Computed values

Crystal; Space group; Case; Method; Remark; Result
Gd2B3C2; Cmmm; (010) surface, 13.6 Å film; HSE06; doubtful: it includes the strain energy of another functional's geometry; specific surface energy 3.2 J m⁻²
NiCu2Si(100); I-4m2; 7.2 Å thin film; PBEsol; -; specific surface energy 1.8 J m⁻²
Pd9Au2Zn; P4/mmm; Pt substituting for Pd (site 2 of 4), 1 in 36; r2SCAN; -; electronic density of states near the Fermi level (within about 0.4 eV) 0.986 states/eV per atom
HfTa2Si2; P4/mbm; -; PBEsol; -; theoretical band-gap energy 0.0 eV
CsCl-type NpAs; Pm-3m; (110) surface, 14.6 Å film; PBEsol; -; specific surface energy 1.1 J m⁻²
Pb5CdS6(100); C2/m; 10.1 Å thin film; EV93; -; theoretical Eg (direct) 1.420 eV
CdGeN2; I-42d; (110) surface, 6.9 Å film; HSE06; -; VBM depth below vacuum 6.1 eV
Ag2In2Se3S; Pc; -; r2SCAN; -; electron band mass 0.09 m₀
BaNiZnAs2(100); I-4m2; 6.1 Å thin film; PBEsol+DMFT; -; "largest persistent d-electron local moment in the paramagnet 0.421 μB; largest instantaneous d-shell magnetic moment 1.001 μB; quasiparticle mass enhancement 1/Z 1.560"
Cd4Hg2Se5Te; P3m1; neutral Te vacancy defect, 48 atoms/cell; HSEsol; -; "theoretical largest eigenvalue gap in the neighborhood of the Fermi level 0.727 eV; theoretical E_LUMO − E_HOMO 0.727 eV"
Sr2PtAl; R3m; -; r2SCAN; -; electronic density of states near the Fermi level (within about 0.4 eV) 0.772 states/eV per atom
Hf2FeCu; Fm-3m; -; r2SCAN+rVV10; -; "electronic density of states near the Fermi level (within about 0.4 eV) 0.672 states/eV per atom; spin polarization near the Fermi level -6.91 %; largest local magnetic moment (spin contribution) 1.526 μB"
Cu2ZrS3; -; Se atom occupying a S lattice site (next to 2 Cu and 2 Zr) in a sheet, 1/18 substitution; r2SCAN; -; VBM depth below vacuum 5.4 eV
beta-RuP4; -; -; B3LYP; -; "threshold energy for strong absorption (10 per micrometer) 2.916 eV; optical reflectance for 589 nm light 34.90 %; optical constant n at 589 nm 3.887; 589 nm extinction coefficient 0.000; optical constant n at 193 nm 2.825; 193 nm extinction coefficient 3.073"
MgRh2Bi4; R-3m; Ag atom occupying a Mg lattice site, 1/4 substitution; r2SCAN; -; substitution energy E_sub 1.0 eV
InCdGaF6; P312; neutral F vacancy defect, 27 atoms/cell; HSE06; -; "theoretical largest eigenvalue gap in the neighborhood of the Fermi level 1.914 eV; theoretical E_LUMO − E_HOMO 0.891 eV; net spin magnetic moment per cell 1 μB; largest local magnetic moment (spin contribution) 0.126 μB"
CsTl2NbTe4(001); I-42m; 9.0 Å thin film; HSE06; -; theoretical band-gap energy 2.5 eV
AgCu2I4; I-4; neutral Cu vacancy defect (site 2 of 2), 35 atoms/cell; PBEsol; -; electronic density of states near the Fermi level (within about 0.4 eV) 0.780 states/eV per atom
CdSnSiO5; C2/c; In atom occupying a Si lattice site, 1/4 substitution; PBEsol; -; "net spin magnetic moment per cell 1 μB; largest local magnetic moment (spin contribution) 0.226 μB"
2H-SnS2; P-3m1; 2D slab, 5 layers thick; PET-OMat-S+D3(BJ) (machine-learned potential); -; cleavage energy Ecl 0.3 J m⁻²
MoRuAl4(010); Cmmm; 8.5 Å thin film; LDA (VWN); doubtful: it includes the strain energy of another functional's geometry; specific surface energy 1.1 J m⁻²
In3Ga2As4Sb(11-20); R3m; 4.2 Å thin film; r2SCAN; -; "average nearest-neighbor distance 2.503 Å; extent of the slab's atomic coordinates along the surface normal 3.296 Å; minimum nearest-neighbour distance 2.393 Å"
Ag4Cu3(001); I4/mmm; 12.6 Å thin film; r2SCAN; -; electronic density of states near the Fermi level (within about 0.2 eV) 0.264 states/eV per atom
MgRh3In2; P-3m1; (10-10) surface, 3.9 Å film; r2SCAN; -; WF 4.5 eV
Mg5NiO6; C2/m; -; PBEsol+U; -; largest local magnetic moment (spin contribution) 1.692 μB
HfPt4S4Se6; C2/m; -; rVV10; -; mean atomic volume 22 A^3/atom
PbSnSe2; P-1; P atom occupying a Se lattice site (next to 2 Pb and 4 Sn), 1/12 substitution; LDA; doubtful: it includes the strain energy of another functional's geometry; substitution energy E_sub 1.1 eV
MgZnGa2Al2O8; Imm2; neutral O vacancy defect (next to 1 Al, 2 Ga and 1 Mg), 28 atoms/cell; PBE0; -; "theoretical largest eigenvalue gap in the neighborhood of the Fermi level 3.816 eV; theoretical E_LUMO − E_HOMO 3.816 eV"
Ba2CaMoO6; C2/m; (010) surface, 11.7 Å film; HSE12s+SOC; -; theoretical Eg (direct) 3.715 eV
MgCu6Zn6; P6/mmm; -; r2SCAN; -; "unit cell dimension a 4.923 Å; unit-cell edge length c 8.388 Å"
KScRu2O6(100); Imm2; 8.4 Å thin film; HSEsol; -; magnetic moment 0.4 μB/atom
HfTe(11-20); P-6m2; 11.1 Å thin film; WC+SOC; -; electronic density of states near the Fermi level (within about 0.2 eV) 0.488 states/eV per atom